Simulation summary

## amorphous InGaZnO4, O atom (neighbours Ga at 1.86 Å (which has 4 O), Zn at 1.92 Å (4 O), In at 2.15 Å (5 O), Zn at 2.38 Å (5 O)), defect-free, quenched sample 7, 1 eV broadening, energy scale calibrated to ZnO's measured peak
r2SCAN with a full core hole results
remark: not checked against measurements; a learned potential made the glass
maximum cross-section σ_max of the 1st of 3 O K-edge absorption peaks: 1.08 Mb
O K-edge XAS intensity at the top of peak 2 of 3 (as a cross section): 1.04 Mb
O K-edge XANES intensity at the top of peak 3 of 3 (as a cross section): 0.46 Mb

## a-In–Ga–Zn–O with cation ratio In:Ga:Zn = 3:1:1, O atom (neighbours Ga at 1.81 Å (which has 4 O), In at 2.08 Å (6 O), In at 2.17 Å (5 O)), non-defective cell, melt-quench realization 4, spectrum broadened by 1 eV, photon energies calibrated using the experimental ZnO peak
LAK with a full core hole on r2SCAN geometries results
remark: not checked against measurements; a learned potential made the glass
maximum cross-section σ_max of the 1st of 4 O K-edge absorption peaks: 0.85 Mb
O K-edge XAS intensity at the top of peak 2 of 4 (as a cross section): 0.65 Mb
O K-edge XANES intensity at the top of peak 3 of 4 (as a cross section): 0.79 Mb
absolute height of the 4th of 4 oxygen K-edge XAS peaks: 0.57 Mb

## a-InZnO (In:Zn = 1:3), O atom (neighbours Zn at 1.95 Å (which has 3 O), Zn at 1.98 Å (4 O), In at 2.09 Å (5 O), In at 2.13 Å (6 O); 2.78 Å from the defect) at an O vacancy (charge 0; the missing O was bonded to 2 In and 2 Zn; nearest metals Zn at 1.6 Å, In at 2.0 Å, Zn at 2.2 Å, In at 2.6 Å and Zn at 2.7 Å), broadening of 1 eV, energy axis shifted so the ZnO peak matches experiment
r2SCAN with a full core hole results
remark: not checked against measurements; a learned potential made the glass; it may ionize in a larger cell
maximum cross-section σ_max of the 1st of 2 O K-edge absorption peaks: 0.76 Mb
O K-edge XAS intensity at the top of peak 2 of 2 (as a cross section): 1.11 Mb

## a-InGaO (In:Ga = 1:1), O atom (neighbours Ga at 1.82 Å (which has 4 O), Ga at 1.93 Å (5 O), In at 2.20 Å (5 O)), non-defective cell, melt-quench realization 2, spectrum broadened by 1 eV, photon energies calibrated using the experimental ZnO peak
r2SCAN with a full core hole results
remark: not checked against measurements; a learned potential made the glass
maximum cross-section σ_max of the 1st of 4 O K-edge absorption peaks: 1.06 Mb
O K-edge XAS intensity at the top of peak 2 of 4 (as a cross section): 1.07 Mb
O K-edge XANES intensity at the top of peak 3 of 4 (as a cross section): 0.67 Mb
absolute height of the 4th of 4 oxygen K-edge XAS peaks: 0.41 Mb

## a-InGaO (In:Ga = 3:1), O atom (neighbours Ga at 1.80 Å (which has 4 O), In at 2.16 Å (6 O), In at 2.18 Å (5 O); 2.98 Å from the defect) at an O vacancy (charge +2; the missing O was bonded to 2 In and 1 Ga; nearest metals In at 2.5 Å, In at 2.6 Å, Ga at 2.9 Å, Ga at 3.1 Å and In at 3.5 Å), broadening of 1 eV, energy axis shifted so the ZnO peak matches experiment
LAK with a full core hole on r2SCAN geometries results
remark: not checked against measurements; a learned potential made the glass
maximum cross-section σ_max of the 1st of 4 O K-edge absorption peaks: 0.99 Mb
O K-edge XAS intensity at the top of peak 2 of 4 (as a cross section): 0.72 Mb
O K-edge XANES intensity at the top of peak 3 of 4 (as a cross section): 0.69 Mb
absolute height of the 4th of 4 oxygen K-edge XAS peaks: 0.70 Mb